{"compound": "Mg₃Sc₄Ir", "space_group": "#123", "method": "DFT-PBEsol", "remark": "doubtful", "net magnetization [Bohr magnetons per atom]": 0.0}
{"compound": "MgZn3Te4", "space_group": "P-43m", "method": "DFT (LDA)", "cell volume per atom [Å^3/atom]": 29}
{"compound": "Tl₂AsBi", "space_group": "#122", "method": "TASK", "electronic density of states near the Fermi level (within about 0.2 eV) [states/eV per atom]": 0.082}
{"compound": "Hf₂Nb₃V₃S₁₂", "space_group": "#1", "method": "DFT-PBEsol", "effective mass of electrons [m_0]": 0.66}
{"compound": "SnTi₂S₆", "space_group": "#12", "method": "rVV10", "lowest zone-center optical phonon frequency (negative if imaginary) [cm^-1]": 41.99}
{"compound": "TaMoAsP", "space_group": "#44", "method": "DFT (LDA)", "cell volume per atom [Å^3/atom]": 15}
{"compound": "Y₂ScPt₆Pd₃", "space_group": "#12", "system": "(010)-plane biaxial strain: +1.5%", "method": "PET-MAD-S 1.6 (machine-learned potential)", "lowest zone-center optical phonon frequency (negative if imaginary) [cm^-1]": 59.64}
{"compound": "Hf₃Sn₂S₅Se₅", "space_group": "#156", "method": "r2SCAN+rVV10", "E_f [eV per atom]": -1.2}
{"compound": "CaReF₆", "space_group": "#148", "system": "(112̄0)-plane biaxial strain: +2%", "method": "DFT-PBEsol", "remark": "without LO-TO splitting", "ω_max(Γ) [cm^-1]": 651}
{"compound": "YZrIr₂Al", "space_group": "#119", "system": "-2.4% uniaxial deformation along [001]", "method": "DFT (r2SCAN)", "lattice parameter a [Å]": 4.173, "lattice parameter c [Å]": 11.38, "density [g/cc]": 9.919, "avg. NN distance r_NN [Å]": 2.701, "minimum distance from Al to its nearest neighbors [Å]": 2.616, "maximum first-shell bond length around aluminum [Å]": 2.951}
{"compound": "W₂PtRu", "space_group": "#38", "method": "DFT-PBEsol", "room-temperature resistivity [μΩ·cm]": 44}
{"compound": "HfSiO₄", "space_group": "#141", "system": "+1% uniaxial deformation along [001]", "method": "SevenNet-l3i5 (machine-learned potential)", "lowest zone-center optical phonon frequency (negative if imaginary) [cm^-1]": 133.9}
{"compound": "CuAl₄InO₈", "space_group": "#160", "method": "DFT (LDA)", "effective mass of electrons [m_0]": 0.38}
{"compound": "NbVB₂", "space_group": "#26", "method": "DFT-PBEsol", "lowest zone-center optical phonon frequency (negative if imaginary) [cm^-1]": 218.2, "electron-phonon coupling parameter": 0.177, "electron mean free path (EMFP) at room temperature [nm]": 14.15}
{"compound": "IrPt₄", "space_group": "#87", "method": "SevenNet-l3i5 (machine-learned potential)", "C44 [GPa]": 91.05, "ν_VRH": 0.384, "polycrystalline P-wave velocity [km/s]": 4.161, "v_t (polycrystal) [km/s]": 1.803, "Debye temperature from elastic constants [K]": 243.7}
{"compound": "WRuAl₂", "space_group": "#139", "method": "MACE-MPA-0 (machine-learned potential)", "cell volume per atom [Å^3/atom]": 15}
{"compound": "AlSiTe", "space_group": "#166", "method": "r2SCAN+rVV10", "hole eff. mass (directional harmonic avg.) [m_0]": 0.348}
{"compound": "MgRh₂NiC", "space_group": "#123", "method": "hybrid DFT (HSE06)", "C33 [GPa]": 341.6, "C44 [GPa]": 80.19, "ν_VRH": 0.294, "polycrystalline P-wave velocity [km/s]": 6.558, "v_t (polycrystal) [km/s]": 3.544, "Debye temperature from elastic constants [K]": 512.2}
{"compound": "CaHfSb₂", "space_group": "#160", "system": "with the lattice vectors of CaTiSb₂", "method": "DFT (r2SCAN)", "electronic density of states near the Fermi level (within about 0.2 eV) [states/eV per atom]": 0.231, "avg. Fermi velocity v_F [10⁵ m/s]": 6.054}
{"compound": "MnNiO2", "space_group": "Cmmm", "system": "at 8 GPa", "method": "DFT-PBEsol", "remark": "doubtful", "avg. NN distance r_NN [Å]": 2.059, "minimum distance from Ni to its nearest neighbors [Å]": 2.055, "maximum first-shell bond length around nickel [Å]": 2.105}
{"compound": "ThNF", "space_group": "#166", "system": "under biaxial strain of +2.25% in the (0001) plane, other dimensions fixed", "method": "SevenNet-0 (machine-learned potential)", "lowest zone-center optical phonon frequency (negative if imaginary) [cm^-1]": 77.41}
{"compound": "AgBrCl", "space_group": "#11", "system": "+1% uniaxial deformation along [010]", "method": "r2SCAN+D3(BJ)", "remark": "without LO-TO splitting", "ω_max(Γ) [cm^-1]": 239}
{"compound": "CaSF₆", "space_group": "#5", "method": "DFT-PBEsol", "lowest zone-center optical phonon frequency (negative if imaginary) [cm^-1]": 44.29, "direction-averaged optical dielectric constant": 2.277, "directionally averaged long-wavelength refractive index": 1.509}
{"compound": "CuSiO₃", "space_group": "#51", "system": "(001)-plane biaxial strain: -1%", "method": "r2SCAN+D3(BJ)", "remark": "not the ground state", "lowest zone-center optical phonon frequency (negative if imaginary) [cm^-1]": 46.87}
{"compound": "In₃AlP₂Sb₂", "space_group": "#8", "method": "WC", "cell volume per atom [Å^3/atom]": 29}
{"compound": "InGa₅Te₃Se₃", "space_group": "#8", "system": "+1% uniaxial deformation along [010]", "method": "r2SCAN+D3(BJ)", "cell volume per atom [Å^3/atom]": 29}
{"compound": "As₂SSe₂", "space_group": "#166", "method": "r2SCAN+D3(BJ)", "E_f [eV per atom]": -0.1}
{"compound": "IrAg₇", "space_group": "#225", "method": "DFT (r2SCAN)", "E_f [eV per atom]": 0.2}
{"compound": "MoPtAl₂", "space_group": "#123", "method": "hybrid DFT (HSE06)", "calculated VBM–CBM gap [eV]": 0.0}
{"compound": "TiSnO4", "space_group": "I41md", "method": "DFT (r2SCAN)", "highest phonon frequency at q = 0 for the cell used in the calculation [cm^-1]": 780.4, "ΔE_mix vs. P42/mnm SnO₂ and P42/mnm TiO₂ [meV atom⁻¹]": 41.75}
{"compound": "ZnRh₃", "space_group": "#187", "method": "AM05", "electronic density of states near the Fermi level (within about 0.2 eV) [states/eV per atom]": 1.197, "avg. Fermi velocity v_F [10⁵ m/s]": 3.274}
{"compound": "TaCo₂P₂", "space_group": "#164", "method": "DFT-PBEsol", "cell volume per atom [Å^3/atom]": 13}